## Ge2CO2 (space group I-4m2), -2.4% isotropic strain within the (001) plane
PBE+D3(BJ) results
energy relative to the unstrained cell: 12.76 meV/atom
mean in-plane stress, positive in tension: -7.062 GPa

## ordered Al0.25Ga0.75N (space group P3m1), -2.25% [11-20] uniaxial strain, lateral dimensions fixed
GFN1-xTB (tight binding) results
energy relative to the unstrained cell: 3.630 meV/atom
uniaxial stress, positive in tension: -4.104 GPa

## LaSO (space group Cmce), -2.25% biaxial strain in the (001) plane
PET-OMAD-S (machine-learned potential) results
energy relative to the unstrained cell: 7.165 meV/atom
mean in-plane stress, positive in tension: -2.362 GPa

## ordered Ge0.5Si0.5O2 (space group Cmmm), +1% uniaxial deformation along [001]
GGA-PBEsol results
energy relative to the unstrained cell: 1.286 meV/atom
uniaxial stress, positive in tension: 4.860 GPa

## Ba2TiSnO6 (space group P4/mmm), -1% isotropic strain within the (001) plane
rigid-ion Morse (force field) results
energy relative to the unstrained cell: 2.264 meV/atom
mean in-plane stress, positive in tension: -2.757 GPa

## 3C-SiC (space group F-43m), -2.4% uniaxial deformation along [001]
Tersoff (force field) results
energy relative to the unstrained cell: 6.688 meV/atom
uniaxial stress, positive in tension: -9.304 GPa

## Ta3V3GaGe (space group R3), -1.5% isotropic strain within the (10-10) plane
PET-MAD-S 1.6 (machine-learned potential) results
energy relative to the unstrained cell: 5.629 meV/atom
mean in-plane stress, positive in tension: -4.027 GPa

## InGaZnO4 (space group R3m), +1.5% isotropic strain within the (0001) plane
GGA-PBE results
energy relative to the unstrained cell: 4.012 meV/atom
mean in-plane stress, positive in tension: 3.439 GPa

## ordered Mg0.2Cd0.8Se (space group I-4m2), +2% uniaxial deformation along [110]
GGA-PBEsol results
energy relative to the unstrained cell: 0.839 meV/atom
uniaxial stress, positive in tension: 0.534 GPa

## ordered Ga0.5Al0.5N (space group P3m1), +2% biaxial strain in (11-20), no Poisson relaxation
GGA-PBE results
energy relative to the unstrained cell: 11.68 meV/atom
mean in-plane stress, positive in tension: 8.413 GPa

## ordered Cd0.75Zn0.25Se (space group Pm), +2.4% [100] uniaxial strain, lateral dimensions fixed
PET-OMAD-S (machine-learned potential) results
energy relative to the unstrained cell: 4.298 meV/atom
uniaxial stress, positive in tension: 2.118 GPa

## HfCl4 (space group P2/c), shear strain of +4.5% between the [010] and [001] directions
PBE+D3(BJ) results
energy relative to the unstrained cell: 1.924 meV/atom
shear stress: 0.526 GPa

## Na3ClI2 (space group P-3m1), +3% biaxial strain in (0001), no Poisson relaxation
DFT-LDA results
energy relative to the unstrained cell: 8.130 meV/atom
mean in-plane stress, positive in tension: 1.497 GPa

## Ge4Si (space group Imma), -3% biaxial strain in the (010) plane
GGA-PBE results
energy relative to the unstrained cell: 21.16 meV/atom
mean in-plane stress, positive in tension: -4.979 GPa

## cotunnite HfO2 (space group Pnma), +1% isotropic strain within the (010) plane
DFT-LDA results
energy relative to the unstrained cell: 3.117 meV/atom
mean in-plane stress, positive in tension: 5.244 GPa

## Si3GeSn2 (space group Imm2), +1.6% uniaxial strain along [001], other dimensions held
GFN1-xTB (tight binding) results
energy relative to the unstrained cell: 2.091 meV/atom
uniaxial stress, positive in tension: 1.496 GPa